Simulation summary

* AuPdVTa5 [Pm, #6], 2/2 superlattice: r2SCAN avg. distance from Au to its 12 NNs 2.885 angstrom, avg. distance from Pd to its 12 NNs 2.868 angstrom
* Pt2Cu3Au3 [P2/c], 2 + 2 superlattice: r2SCAN avg. distance from Au to its 12 NNs 2.786 angstrom, avg. distance from Cu to its 12 NNs 2.736 angstrom
* Sn2Au3Ag3 [Pmn2_1, #31], 2/2 superlattice: r2SCAN avg. distance from Au to its 12 NNs 3.009 angstrom